Computed values

the aqueous cleavage of the Zr-O bond of Zr(OH)3-OZr(OH)3 (a cluster model of ZrO2) by HCl, 3 further explicit waters, etchant at 1 mol/L, its parts already together, a path on which the metal first binds the new group by ωB97M-V/SMD//B3LYP-D4 (remark: this method missed its lab check; includes the metal's uptake of water; the metal may hold too few waters; forms with a further bridge, which can be much lower, were left out) => free energy of the pre-reaction complex with respect to the isolated reactants at 25 °C -104.7 kJ/mol, Gibbs free energy of the first transition state (Zr-Cl bond formation) relative to the separated reactants at 25 °C -94.1 kJ/mol, Gibbs free energy of the intermediate (bond intact, new non-water ligand on the metal) relative to the separated reactants at 25 °C -124.1 kJ/mol, free energy of the second transition state (Zr–O bond breaking) relative to the isolated reactants at 25 °C -73.7 kJ/mol, G(product complex) − G(separated reactants) at 25 °C -87.9 kJ/mol
aqueous cleavage of the Si-Si bond of SiH2(OH)-SiH2PH2 (a cluster model of phosphorus-doped silicon) by OH⁻, associative pathway, 3 additional explicit waters, etchant concentration 1 mol/L by r²SCAN-D4/SMD//B3LYP-D4 (remark: this method missed its lab check) => free energy of the pre-reaction complex with respect to the isolated reactants at 25 °C -18.5 kJ/mol, Gibbs energy change at 25 °C on going from the separated reactants to transition state 1 (Si-O formation accompanied by 2 H transfers) 35.0 kJ/mol, free energy of intermediate 1 (adduct) at 25 °C with respect to the separated reactants 17.8 kJ/mol, Gibbs free energy of the second intermediate (bond cleaved, new group on the central atom) relative to the separated reactants at 25 °C -12.8 kJ/mol, ΔG(TS3, H transfer) vs. separated reactants at 25 °C -14.5 kJ/mol, G(product complex) − G(separated reactants) at 25 °C -100.5 kJ/mol
Si-Si cleavage reaction between F⁻(aq) and the Si(OH)2F-SiH3 cluster model of silicon, associative pathway, 3 additional explicit waters, etchant concentration 1 mol/L by LC-ωPBE-D3(BJ)/SMD//B3LYP-D4 (remark: this method missed its lab check) => free energy of the pre-reaction complex with respect to the isolated reactants at 25 °C 18.3 kJ/mol, Gibbs free energy of the first transition state (Si-F bond formation) relative to the separated reactants at 25 °C 29.0 kJ/mol, free energy of intermediate 1 (adduct) at 25 °C with respect to the separated reactants 8.6 kJ/mol, ΔG(TS2, Si–Si cleavage) vs. separated reactants at 25 °C 76.4 kJ/mol, Gibbs free energy of the second intermediate (bond cleaved, new group on the central atom) relative to the separated reactants at 25 °C 49.1 kJ/mol, G(product complex) − G(separated reactants) at 25 °C -95.6 kJ/mol
aqueous germanium–germanium bond oxidation in the Ge(GeH3)3–GeH3 cluster model of Ge with HO2⁻ as the oxidant, 1 M etchant, +3 explicit H2O, multi-step oxidation by ωB97M-V/SMD//B3LYP-D4 (remark: this method missed its lab check) => free energy of the pre-reaction complex with respect to the isolated reactants at 25 °C 15.0 kJ/mol, free energy of the bond-cleaved intermediate (no replacement group bound) with respect to the isolated reactants at 25 °C 64.4 kJ/mol, Gibbs energy of the second transition state relative to the separated reactants (Ge-O forms and O-O breaks, 25 °C) 112.6 kJ/mol, G(product complex) − G(separated reactants) at 25 °C -306.5 kJ/mol
Si-Si bond scission (Si cluster model: SiH2(SiH3)-SiH3, etchant: aqueous HO2⁻, O-O bond unbroken), associative pathway, 3 additional explicit waters, etchant concentration 1 mol/L by DLPNO-CCSD(T)/CBS//B3LYP-D4 plus ωB97M-V/SMD solvation (remark: this method missed its lab check) => free energy of the pre-reaction complex with respect to the isolated reactants at 25 °C 28.3 kJ/mol, Gibbs free energy of the first transition state (Si-O bond formation) relative to the separated reactants at 25 °C 34.7 kJ/mol, free energy of intermediate 1 (adduct) at 25 °C with respect to the separated reactants 25.3 kJ/mol, Gibbs free energy of the second intermediate (bond cleaved, new group on the central atom) relative to the separated reactants at 25 °C 61.6 kJ/mol, G(product complex) − G(separated reactants) at 25 °C -58.0 kJ/mol
aqueous Si(OH)3-CH2SiH3 + H2O reaction (Si–C cleavage, cluster model of SiC or SiCO), +3 explicit H2O, pure H2O, associative by ωB97M-V/SMD//B3LYP-D4 (remark: this method missed its lab check) => free energy of the pre-reaction complex with respect to the isolated reactants at 25 °C 11.3 kJ/mol, G(adduct intermediate) − G(separated reactants) at 25 °C 111.0 kJ/mol, Gibbs free energy of TS2 (Si–C bond cleavage with 2 H transfers) relative to the separated reactants at 25 °C 183.2 kJ/mol, G(product complex) − G(separated reactants) at 25 °C -68.7 kJ/mol
the aqueous cleavage of the Si-O bond of Si(OSiH3)F2-OSiH3 (a cluster model of SiO2) by water (helped by H3PO4), 3 further explicit waters, etchant at 1 mol/L, associative path by ωB97M-V/C-PCM//B3LYP-D4 (remark: this method missed its lab check) => free energy of the pre-reaction complex with respect to the isolated reactants at 25 °C 25.2 kJ/mol, Gibbs free energy of the first transition state (Si-O bond formation) relative to the separated reactants at 25 °C 53.9 kJ/mol, free energy of intermediate 1 (adduct) at 25 °C with respect to the separated reactants 50.5 kJ/mol, relative free energy at 25 °C of the adduct formed as the second intermediate, with the sum of the isolated reactants set to zero 52.2 kJ/mol, Gibbs free energy change for forming the third intermediate (adduct) from the isolated reactants at 25 °C 64.2 kJ/mol, G(product complex) − G(separated reactants) at 25 °C 42.1 kJ/mol
HCl attack on a Hf(OH)2F-OHf(OH)3 cluster representing HfO2 with Hf–O bond rupture in aqueous medium, reactants plus 3 explicit H2O, preformed etchant complex conc. 1 M, incoming group attaches to the metal first by PBE0-D3(BJ)/SMD//B3LYP-D4 (remark: this method missed its lab check; includes the metal's uptake of water; the metal may hold too few waters; forms with a further bridge, which can be much lower, were left out) => free energy of the pre-reaction complex with respect to the isolated reactants at 25 °C -98.7 kJ/mol, Gibbs free energy of the first transition state (Hf-Cl bond formation) relative to the separated reactants at 25 °C -80.7 kJ/mol, Gibbs free energy of the intermediate (bond intact, new non-water ligand on the metal) relative to the separated reactants at 25 °C -120.9 kJ/mol, free energy of the second transition state (Hf–O bond breaking) relative to the isolated reactants at 25 °C -71.0 kJ/mol, G(product complex) − G(separated reactants) at 25 °C -81.6 kJ/mol
aqueous Si–O cleavage reaction between NH2OH (reacting at its O site) and Si(OH)2F-OSi(OH)3 (a molecular model of SiO2), associative pathway, 3 additional explicit waters, etchant concentration 1 mol/L by ωB97M-V/C-PCM//B3LYP-D4 (remark: this method missed its lab check) => free energy of the pre-reaction complex with respect to the isolated reactants at 25 °C 10.4 kJ/mol, Gibbs free energy of the first transition state (Si-O bond formation) relative to the separated reactants at 25 °C 29.1 kJ/mol, free energy of intermediate 1 (adduct) at 25 °C with respect to the separated reactants 10.7 kJ/mol, relative free energy at 25 °C of the adduct formed as the second intermediate, with the sum of the isolated reactants set to zero 70.7 kJ/mol, ΔG‡ for Si-O bond cleavage via TS3 measured from the separated reactants at 25 °C 75.7 kJ/mol, G(product complex) − G(separated reactants) at 25 °C 35.9 kJ/mol
wet chemical oxidation of the Ge-Si bond in SiGe (cluster model Ge(SiH3)2(OH)-SiH3) by aqueous H2O2, 1 M etchant, +3 explicit H2O, multi-step oxidation by LC-ωPBE-D3(BJ)/SMD//B3LYP-D4 (remark: this method missed its lab check) => free energy of the pre-reaction complex with respect to the isolated reactants at 25 °C 19.7 kJ/mol, Gibbs energy change at 25 °C on going from the separated reactants to transition state 1 (Si-O formation accompanied by 2 H transfers) 82.3 kJ/mol, relative Gibbs free energy of Int1 (bond unbroken, 25 °C, separated reactants = 0) 75.1 kJ/mol, free energy of the second transition state (Ge–Si bond breaking) relative to the isolated reactants at 25 °C 102.5 kJ/mol, relative Gibbs free energy of intermediate 2 at 25 °C (bond broken and not replaced, separated reactants = 0) 75.1 kJ/mol, Gibbs energy of the third transition state relative to the separated reactants (Ge-O forms, O-O breaks and 2 H transfers, 25 °C) 142.9 kJ/mol
aqueous-phase Si–O bond scission in the SiO2 cluster model Si(OSiH3)3-OH by CH3COOH, associative pathway, 3 additional explicit waters, etchant concentration 1 mol/L by PBE0-D3(BJ)/SMD//B3LYP-D4 (remark: this method missed its lab check) => free energy of the pre-reaction complex with respect to the isolated reactants at 25 °C 13.2 kJ/mol, activation free energy ΔG‡ from the isolated reactants to TS1 at 25 °C (H transfer with formation of the Si-O bond) 60.8 kJ/mol, G(adduct intermediate) − G(separated reactants) at 25 °C 62.2 kJ/mol, free energy of the second transition state (Si–O bond breaking) relative to the isolated reactants at 25 °C 72.3 kJ/mol, G(product complex) − G(separated reactants) at 25 °C 47.2 kJ/mol
aqueous-phase reaction of H3PO4 with SiH2(SiH3)-SiH3 (Si cluster model) that breaks the Si-Si bond, 1 M etchant, +3 explicit H2O, direct reaction, no adduct formed by r²SCAN-D4/SMD//B3LYP-D4 (remark: this method missed its lab check) => free energy of the pre-reaction complex with respect to the isolated reactants at 25 °C 30.5 kJ/mol, free-energy barrier from the separated reactants for Si–O bond formation and Si–Si bond cleavage with 2 hydrogen transfers at 25 °C 130.1 kJ/mol, G(product complex) − G(separated reactants) at 25 °C -33.5 kJ/mol
Ge–Si bond cleavage in Ge(GeH3)(SiH3)(OH)-SiH3 (a cluster model of SiGe) by F⁻ in aqueous solution, 1 M etchant, +3 explicit H2O, direct reaction, no adduct formed by ωB97M-V/SMD//B3LYP-D4 (remark: this method missed its lab check) => free energy of the pre-reaction complex with respect to the isolated reactants at 25 °C 26.5 kJ/mol, relative Gibbs energy ΔG of the intermediate (bond cleaved, incoming group bound to the central atom, 25 °C, separated reactants as zero) 135.3 kJ/mol, Gibbs free energy change from the isolated reactants to the second transition state (hydrogen transfer) at 25 °C 139.9 kJ/mol, G(product complex) − G(separated reactants) at 25 °C 30.4 kJ/mol
OH⁻-induced Si–H bond rupture in SiH(SiH3)2-H (a molecular model of silicon) in aqueous media, associative pathway, 6 additional explicit waters, etchant concentration 1 mol/L by LC-ωPBE-D3(BJ)/SMD//B3LYP-D4 (remark: this method missed its lab check) => free energy of the pre-reaction complex with respect to the isolated reactants at 25 °C 24.1 kJ/mol, Gibbs free energy of the first transition state (Si-O bond formation) relative to the separated reactants at 25 °C 53.1 kJ/mol, G(adduct intermediate) − G(separated reactants) at 25 °C 42.8 kJ/mol, ΔG(separated reactants → TS2) for Si–H bond cleavage with transfer of H at 25 °C 68.9 kJ/mol, G(product complex) − G(separated reactants) at 25 °C -50.5 kJ/mol
Si–O hydrolysis by H2O(l) in borosilicate glass modeled as the SiF3–OB(OH)2 cluster, +3 explicit H2O, pure H2O, associative by PBE0-D3(BJ)/SMD//B3LYP-D4 (remark: this method missed its lab check) => free energy of the pre-reaction complex with respect to the isolated reactants at 25 °C 8.1 kJ/mol, Gibbs free energy of the first transition state (Si-O bond formation) relative to the separated reactants at 25 °C 31.7 kJ/mol, free energy of intermediate 1 (adduct) at 25 °C with respect to the separated reactants 7.5 kJ/mol, relative free energy at 25 °C of the adduct formed as the second intermediate, with the sum of the isolated reactants set to zero 2.1 kJ/mol, ΔG(TS3, H transfer) vs. separated reactants at 25 °C 18.5 kJ/mol, Gibbs free energy change for forming the third intermediate (adduct) from the isolated reactants at 25 °C 20.1 kJ/mol
hydrolysis of the Si-Si bond in SiH2(OH)-SiH2F (a cluster model of silicon) in aqueous solution, +3 explicit H2O, pure H2O, associative by r²SCAN-D4/SMD//B3LYP-D4 (remark: this method missed its lab check) => free energy of the pre-reaction complex with respect to the isolated reactants at 25 °C 11.4 kJ/mol, Gibbs energy change at 25 °C on going from the separated reactants to transition state 1 (Si-O formation accompanied by 2 H transfers) 58.4 kJ/mol, G(adduct intermediate) − G(separated reactants) at 25 °C 52.5 kJ/mol, relative Gibbs energy of TS2 at 25 °C (Si-Si bond cleavage and 2 H transfers, separated reactants = 0) 98.3 kJ/mol, G(product complex) − G(separated reactants) at 25 °C -99.9 kJ/mol
the aqueous cleavage of the Si-N bond of Si(NH2)3-NH2 (a cluster model of silicon nitride) by HF with H3O⁺, 3 further explicit waters, etchant at 1 mol/L, its parts already together, associative path by PBE0-D3(BJ)/SMD//B3LYP-D4 (remark: this method missed its lab check) => free energy of the pre-reaction complex with respect to the isolated reactants at 25 °C -52.4 kJ/mol, Gibbs free energy of the first transition state (Si-O bond formation) relative to the separated reactants at 25 °C -38.3 kJ/mol, free energy of intermediate 1 (adduct) at 25 °C with respect to the separated reactants -78.9 kJ/mol, Gibbs free energy change from the isolated reactants to the second transition state (hydrogen transfer) at 25 °C -70.2 kJ/mol, relative free energy at 25 °C of the adduct formed as the second intermediate, with the sum of the isolated reactants set to zero -107.5 kJ/mol, ΔG‡ of TS3 (step with 2 H transfers) with respect to the separated reactants at 25 °C -97.6 kJ/mol
Si–N bond cleavage in Si(NHSiH3)2F-NHSiH3 (a silicon nitride cluster model) by OH⁻ with N(CH3)4⁺ in aqueous solution, associative mechanism, 3 additional explicit waters, preformed etchant complex at 1 mol/L by LC-ωPBE-D3(BJ)/SMD//B3LYP-D4 (remark: this method missed its lab check) => free energy of the pre-reaction complex with respect to the isolated reactants at 25 °C 21.8 kJ/mol, Gibbs free energy of the first transition state (Si-O bond formation) relative to the separated reactants at 25 °C 39.9 kJ/mol, free energy of intermediate 1 (adduct) at 25 °C with respect to the separated reactants -16.4 kJ/mol, relative free energy at 25 °C of the adduct formed as the second intermediate, with the sum of the isolated reactants set to zero 12.5 kJ/mol, G(TS3, Si-N breaking + H transfer) − G(separated reactants) at 25 °C 19.6 kJ/mol, G(product complex) − G(separated reactants) at 25 °C -32.2 kJ/mol
aqueous cleavage of the Si-O bond of Si(CH3)3-OSi(OH)3 (a cluster model of a silylated oxide or low-k film) by water (helped by NH3), 1 M etchant, +3 explicit H2O, direct reaction, no adduct formed by ωB97M-V/C-PCM//B3LYP-D4 (remark: this method missed its lab check) => free energy of the pre-reaction complex with respect to the isolated reactants at 25 °C 24.3 kJ/mol, Gibbs energy of the transition state relative to the separated reactants (Si-O forms, Si-O breaks and H transfer, 25 °C) 100.9 kJ/mol, G(product complex) − G(separated reactants) at 25 °C 35.4 kJ/mol
the aqueous cleavage of the Si-H bond of Si(SiH3)(NH2)(OH)-H (a cluster model of silicon with nitrogen) by F⁻, 3 further explicit waters, etchant at 1 mol/L, associative path by ωB97M-V/C-PCM//B3LYP-D4 (remark: this method missed its lab check) => free energy of the pre-reaction complex with respect to the isolated reactants at 25 °C 26.7 kJ/mol, Gibbs free energy of the first transition state (Si-F bond formation) relative to the separated reactants at 25 °C 67.2 kJ/mol, free energy of intermediate 1 (adduct) at 25 °C with respect to the separated reactants 29.8 kJ/mol, Gibbs free energy change from the isolated reactants to the second transition state (hydrogen transfer) at 25 °C 62.1 kJ/mol, relative free energy at 25 °C of the adduct formed as the second intermediate, with the sum of the isolated reactants set to zero 26.3 kJ/mol, G(TS3, Si-O forming) − G(separated reactants) at 25 °C 60.6 kJ/mol
aqueous-phase reaction of HF2⁻ with Si(OH)3-SiH3 (Si cluster model) that breaks the Si-Si bond, associative pathway, 6 additional explicit waters, etchant concentration 1 mol/L by ωB97M-V/SMD//B3LYP-D4 (remark: this method missed its lab check) => free energy of the pre-reaction complex with respect to the isolated reactants at 25 °C 16.6 kJ/mol, Gibbs free energy of the first transition state (Si-F bond formation) relative to the separated reactants at 25 °C 55.1 kJ/mol, G(adduct intermediate) − G(separated reactants) at 25 °C 42.1 kJ/mol, relative Gibbs energy of TS2 at 25 °C (Si-Si bond cleavage and 2 H transfers, separated reactants = 0) 63.4 kJ/mol, G(product complex) − G(separated reactants) at 25 °C -105.3 kJ/mol
Ge–Si bond cleavage in Ge(SiH3)3-SiH3 (a cluster model of SiGe) by F⁻ in aqueous solution, 1 M etchant, +3 explicit H2O, direct reaction, no adduct formed by ωB97M-V/C-PCM//B3LYP-D4 (remark: this method missed its lab check) => free energy of the pre-reaction complex with respect to the isolated reactants at 25 °C 42.6 kJ/mol, Gibbs free energy of the first transition state (Ge-F bond formation and Ge-Si bond cleavage) relative to the separated reactants at 25 °C 177.7 kJ/mol, relative Gibbs energy ΔG of the intermediate (bond cleaved, incoming group bound to the central atom, 25 °C, separated reactants as zero) 173.0 kJ/mol, Gibbs energy change from the separated reactants to transition state 2 (formation of the Ge–O bond accompanied by hydrogen transfer) at 25 °C 180.9 kJ/mol, G(product complex) − G(separated reactants) at 25 °C 67.5 kJ/mol
the aqueous cleavage of the Ge-Si bond of GeF3-SiH3 (a cluster model of SiGe) by HF, 3 further explicit waters, etchant at 1 mol/L, associative path by ωB97M-V/C-PCM//B3LYP-D4 (remark: this method missed its lab check) => free energy of the pre-reaction complex with respect to the isolated reactants at 25 °C 12.6 kJ/mol, activation free energy ΔG‡ from the isolated reactants to TS1 at 25 °C (H transfer with formation of the Ge-F bond) 17.3 kJ/mol, G(adduct intermediate) − G(separated reactants) at 25 °C 16.2 kJ/mol, Gibbs energy of the second transition state relative to the separated reactants (Ge-O forms, Ge-Si breaks and H transfer, 25 °C) 188.9 kJ/mol, G(product complex) − G(separated reactants) at 25 °C -14.8 kJ/mol
the aqueous cleavage of the Si-O bond of Si(OSiH3)2(OCH3)-OSiH3 (a cluster model of SiO2) by F⁻, 3 further explicit waters, etchant at 1 mol/L, associative path by ωB97M-V/SMD//B3LYP-D4 (remark: this method missed its lab check) => free energy of the pre-reaction complex with respect to the isolated reactants at 25 °C 38.5 kJ/mol, G(adduct intermediate) − G(separated reactants) at 25 °C 21.0 kJ/mol, free energy of the second transition state (Si–O bond breaking) relative to the isolated reactants at 25 °C 78.6 kJ/mol, G(product complex) − G(separated reactants) at 25 °C 27.0 kJ/mol
aqueous reaction of water with the GeO2 model cluster GeCl3-OGeH3 that breaks the Ge–O bond, +3 explicit H2O, pure H2O, associative by PBE0-D3(BJ)/SMD//B3LYP-D4 (remark: this method missed its lab check) => free energy of the pre-reaction complex with respect to the isolated reactants at 25 °C 26.2 kJ/mol, free energy of intermediate 1 (adduct) at 25 °C with respect to the separated reactants 23.6 kJ/mol, Gibbs free energy change from the isolated reactants to the second transition state (hydrogen transfer) at 25 °C 29.4 kJ/mol, relative free energy at 25 °C of the adduct formed as the second intermediate, with the sum of the isolated reactants set to zero 24.5 kJ/mol, Gibbs free energy change for forming the third intermediate (adduct) from the isolated reactants at 25 °C 27.1 kJ/mol, G(product complex) − G(separated reactants) at 25 °C 20.4 kJ/mol
Ge–H bond scission by HF(aq) in the Ge(GeH3)2(SiH3)–H cluster model of SiGe, 1 M etchant, +3 explicit H2O, direct reaction, no adduct formed by ωB97M-V/SMD//B3LYP-D4 (remark: this method missed its lab check) => free energy of the pre-reaction complex with respect to the isolated reactants at 25 °C 28.0 kJ/mol, relative Gibbs free energy of the TS for Ge–F formation, Ge–H cleavage and H transfer at 25 °C (separated reactants = 0) 147.4 kJ/mol, G(product complex) − G(separated reactants) at 25 °C 20.7 kJ/mol
the aqueous cleavage of the Si-O bond of SiF3-OSi(OSiH3)3 (a cluster model of SiO2) by OH⁻, 3 further explicit waters, etchant at 1 mol/L, associative path by LC-ωPBE-D3(BJ)/SMD//B3LYP-D4 (remark: this method missed its lab check) => free energy of the pre-reaction complex with respect to the isolated reactants at 25 °C 34.4 kJ/mol, free energy of intermediate 1 (adduct) at 25 °C with respect to the separated reactants -85.6 kJ/mol, ΔG‡(TS2) with respect to the separated reactants for Si–O bond formation at 25 °C -52.5 kJ/mol, relative free energy at 25 °C of the adduct formed as the second intermediate, with the sum of the isolated reactants set to zero -62.3 kJ/mol, free-energy change from the separated reactants to the third transition state at 25 °C (breaking of the Si-O bond and transfer of 3 H) -19.0 kJ/mol, G(product complex) − G(separated reactants) at 25 °C -69.4 kJ/mol
Si–O bond cleavage in Si(OSiH3)2(OH)-OSiH3 (a cluster model of SiO2) by F⁻ in aqueous solution, associative pathway, 3 additional explicit waters, etchant concentration 1 mol/L by PBE0-D3(BJ)/SMD//B3LYP-D4 (remark: this method missed its lab check) => free energy of the pre-reaction complex with respect to the isolated reactants at 25 °C 18.7 kJ/mol, Gibbs free energy of the first transition state (Si-F bond formation) relative to the separated reactants at 25 °C 43.5 kJ/mol, G(adduct intermediate) − G(separated reactants) at 25 °C 31.2 kJ/mol, free energy of the second transition state (Si–O bond breaking) relative to the isolated reactants at 25 °C 77.0 kJ/mol, G(product complex) − G(separated reactants) at 25 °C 28.8 kJ/mol
wet chemical oxidation of the Si-Ge bond in SiGe (cluster model SiH(GeH3)(SiH3)-GeH3) by aqueous H2O2, 1 M etchant, +3 explicit H2O, multi-step oxidation by LC-ωPBE-D3(BJ)/SMD//B3LYP-D4 (remark: this method missed its lab check) => free energy of the pre-reaction complex with respect to the isolated reactants at 25 °C 28.3 kJ/mol, G(adduct intermediate) − G(separated reactants) at 25 °C 114.0 kJ/mol, Gibbs energy of the second transition state relative to the separated reactants (Ge-O forms, Si-Ge breaks, O-O breaks and 2 H transfers, 25 °C) 158.2 kJ/mol, G(product complex) − G(separated reactants) at 25 °C -377.2 kJ/mol
aqueous cleavage of the Hf-N bond of Hf(NH2)3-NHHf(NH2)3 (a cluster model of a nitrogen-rich nitride of Hf) by H3PO4, 3 added explicit waters, c(etchant) = 1 mol/L, via initial addition of the new group to the metal by r²SCAN-D4/SMD//B3LYP-D4 (remark: this method missed its lab check; includes the metal's uptake of water; the metal may hold too few waters; forms with a further bridge, which can be much lower, were left out) => free energy of the pre-reaction complex with respect to the isolated reactants at 25 °C -456.0 kJ/mol, Gibbs free energy of the first transition state (Hf-O bond formation) relative to the separated reactants at 25 °C -450.4 kJ/mol, free-energy difference at 25 °C (first intermediate, with the bond intact and a non-water entering group attached to the metal, minus separated reactants) -561.0 kJ/mol, Gibbs free energy change from the isolated reactants to the second transition state (hydrogen transfer) at 25 °C -523.0 kJ/mol, G_rel of intermediate 2 after coordination of a new non-water ligand to the metal and before bond cleavage (25 °C, reference: separated reactants) -554.7 kJ/mol, G(TS3, Hf-O forming) − G(separated reactants) at 25 °C -537.0 kJ/mol
aqueous cleavage of the Si-O bond of Si(CH3)3-OSi(OH)3 (a cluster model of a silylated oxide or low-k film) by HF with H3PO4, 3 additional explicit water molecules, 1 M preassociated etchant, direct pathway without adduct formation by r²SCAN-D4/SMD//B3LYP-D4 (remark: this method missed its lab check) => free energy of the pre-reaction complex with respect to the isolated reactants at 25 °C 8.8 kJ/mol, ΔG(TS) vs. isolated reactants at 25 °C (Si–F formation, Si–O scission, 2 H transfers) 88.0 kJ/mol, G(product complex) − G(separated reactants) at 25 °C 4.7 kJ/mol
aqueous-phase peroxyacetic acid oxidation of the Si-H bond in a Si(SiH3)(SnH3)(OH)-H cluster representing SiGeSn, 1 M etchant, +3 explicit H2O, multi-step oxidation by LC-ωPBE-D3(BJ)/SMD//B3LYP-D4 (remark: this method missed its lab check) => free energy of the pre-reaction complex with respect to the isolated reactants at 25 °C 13.6 kJ/mol, Gibbs energy change at 25 °C on going from the separated reactants to transition state 1 (Si-O formation accompanied by 2 H transfers) 63.8 kJ/mol, G(adduct intermediate) − G(separated reactants) at 25 °C 78.3 kJ/mol, G_rel of TS2 (H–O formation + Si–H scission + O–O scission + H transfer, 25 °C, zero at isolated reactants) 136.6 kJ/mol, G(product complex) − G(separated reactants) at 25 °C -423.2 kJ/mol